Computed values

Calculations on a (105) slab of tetragonal AgCu2AsTe4 (space group I-42m) with r2SCAN+rVV10 yield a surface energy per unit area of 0.48 J/m².

With r2SCAN, we obtain for orthorhombic NaNO2 (sodium nitrite) (space group Imm2) a hydrostatic piezoelectric coefficient dh of 1.9 pC/N, a minimum principal piezoelectric strain coefficient for a field along the polar axis of -0.84 pC/N, a largest shear piezoelectric strain constant of 22.0 pC/N and a maximum thickness-shear electromechanical coupling coefficient k² of 6.5 %.

With r2SCAN, we obtain for a (131) slab of orthorhombic Ti4BN2 (space group Cmcm) a surface energy per unit area of 2.41 J/m².

With r2SCAN, we obtain for Cr4GeS8 (space group F-43m) a crystallographic density Dx of 3.71 g/cm3, a decomposition energy (negative if stable) of 19 meV per atom and an E_coh per atom of 4.07 eV per atom.

With r2SCAN, we obtain for rhombohedral LaHfN2 (space group R-3m) a heat of formation of -1.78 eV per atom.

Calculations on N-Nb2O5 (space group C2/m) with HSE06 yield a calculated energy band gap of 3.02 eV. In experiments on Nb2O5 (phase not stated), the band gap is 3.4 eV (n-type).

Calculations on tetragonal In2AlP3 (space group I-4m2) with a calculation of effective masses (r2SCAN on HSE06's structure, without spin-orbit coupling) yield an absolute CBM offset between spin channels of 0.00 eV, a CB to CB+1 separation ΔE at the CBM k-point of 0.43 eV, a smallest energy separation to the next band among states near the valence band maximum of 0.00 eV, a mh* along the lightest direction of 0.42 mₑ, a hole effective mass in the heaviest direction of 0.56 mₑ and a magnitude of the exchange splitting of the valence band edge of 0.00 eV.

With r2SCAN+rVV10, we obtain for orthorhombic Th2Se3 (thorium sesquiselenide) (space group Pnma) an a-axis plasma energy ħω_p of 1.29 eV, an ωp,b of 2.01 eV, an unscreened plasma frequency along c of 1.44 eV and a maximum directional plasma frequency ωp,max of 2.01 eV.

With r2SCAN, we obtain for the (10-1) surface of Bi5Ti2O12 (space group C2/m) a WF of 5.08 eV.

Calculations on the (010) surface of Mg7Pd2Ga2 (space group C2/m) with r2SCAN yield a WF of 3.37 eV.

Calculations on CdGa4Bi4S (space group R3m) (temperature: 300, mass of: Ga, mass: 209.0) with Boltzmann equation in r2SCAN+rVV10, with Ga's mass set to 209 (remark: without scattering by electrons; metallic, and in good metals electrons carry most of the heat; the lattice part leaves out scattering by electrons, so may be too high) yield a Tr(κph)/3 at T = 300 K from the phonon Boltzmann equation at the r2SCAN level, with one atomic species assigned a different mass of 5.08 W m⁻¹ K⁻¹, a lattice thermal conductivity along the most conductive direction at 300 K (BTE, r2SCAN, atomic mass of one element changed) of 5.97 W m⁻¹ K⁻¹, a lattice thermal conductivity along the least conductive direction at 300 K (BTE, r2SCAN, one element's atomic mass modified) of 3.28 W m⁻¹ K⁻¹, a lattice thermal conductivity anisotropy κ_max/κ_min at 300 K with one element's mass changed (BTE, r2SCAN) of 1.82, a κ_lat (avg., isotopically pure, 300 K, r2SCAN-BTE, mass of one element modified) of 5.12 W m⁻¹ K⁻¹ and an a-axis lattice thermal conductivity κ_lat at 300 K with mass substitution on one element (r2SCAN, phonon BTE) of 5.97 W m⁻¹ K⁻¹.

Calculations on cubic Cd4OS3 (space group P-43m) with PBEsol, with the gap widened to HSE06's yield a high-frequency dielectric constant with the band gap corrected to the HSE06 value of 5.7 and a total (electronic + ionic) dielectric constant with the gap shifted to that of HSE06 of 10.5.